PET-MAD-S 1.6 (machine-learned potential) gives Ag2Y8Cd5Mg in I4/mmm an average volume per atom of 25.6 A^3/atom.
optB88-vdW predicts that In substituting for B (site 3 of 3) in AlB6N7 in C2 (1 in 24) (remark: doubtful: it includes the strain energy of another functional's geometry) has a substitution energy E_sub of 7.36 eV.
PBEsol predicts that Mg2Mo3O8 in P63mc (remark: doubtful: a label or description may not fit the structure that was computed) has an electronic DOS in a window of about ±0.4 eV centered on the Fermi energy of 0.078 states/eV per atom.
HSE06 predicts that Co3FeSc2 in P6_3/mmc has a net spin moment of 0.95 μB/atom.
HSE06 gives the PdCoP (1 0 0) surface in P4/nmm (5.3-Å-thick slab) a calculated bandgap of 0.00 eV.
r2SCAN predicts that the HgTi2Br4 (0 1 0) surface in C2/m (6.9-Å-thick slab) has a calculated Eg (direct) of 0.529 eV.
LDA predicts that Cu2Ag7 in C2/m has an electronic DOS in a window of about ±0.2 eV centered on the Fermi energy of 0.269 states/eV per atom.
PBEsol predicts that a (010) film of Cs4PtO4 (about 13 Å thick (on the ordered crystal's own axes), with S for the outermost O) has a mean NN distance of 2.367 Å, a geometric thickness (center to center of the outermost atoms) of 13.75 Å and a nearest-neighbour separation between a substitutional atom and the host film of 2.347 Å.
r2SCAN gives a neutral Cr vacancy in Au5Cr in Cmmm (cell size N_atoms = 24) an electronic DOS in a window of about ±0.4 eV centered on the Fermi energy of 0.347 states/eV per atom, a spin polarization near EF of 1.85 %, a total spin magnetic moment of the cell of 4.499 μ_B and a maximum local spin moment of 3.970 μ_B.
PBEsol predicts that the RhAgRb2Cl6 (1 1 0) surface in Fm-3m (7.0-Å-thick slab) has an E_vac − E_CBM of 5.27 eV.
mBEEF gives Cu2SiS3 in Cmc21 a calculated bandgap of 1.75 eV. As measured, Cu2SiS3 (phase not stated) has a band gap of 2.56 eV.
HISS gives a Br-on-Cl substitution (4-fold site) in ordered Rb0.5Li0.5Cl in P4/nmm (12.5% Br-doped) a calculated largest energy gap near the Fermi level of 6.210 eV and a calculated ε(lowest unoccupied) − ε(highest occupied) of 6.210 eV.